First-principles data

Hf₃Ti₄TaN₈ (space group R-3m) by DFT (r2SCAN) → interband part of Im ε(ω) at a photon energy of 3 eV 2.2, interband part of Im ε(ω) at a photon energy of 5 eV 4.4
Ca3Pd8Au (space group R3m) by DFT (r2SCAN) → interband part of Im ε(ω) at a photon energy of 0.5 eV 93, interband part of Im ε(ω) at a photon energy of 0.75 eV 50, interband part of Im ε(ω) at a photon energy of 1 eV 33, interband part of Im ε(ω) at a photon energy of 1.25 eV 32, interband part of Im ε(ω) at a photon energy of 1.5 eV 25, interband part of Im ε(ω) at a photon energy of 2 eV 15
Y₂PdAgGa₄ (space group Amm2) by DFT (r2SCAN) → interband part of Im ε(ω) at a photon energy of 3 eV 13, interband part of Im ε(ω) at a photon energy of 5 eV 8.3
AgGa₅Sn (space group P4/mmm) by DFT (r2SCAN) → interband part of Im ε(ω) at a photon energy of 3 eV 7.8, interband part of Im ε(ω) at a photon energy of 5 eV 2.7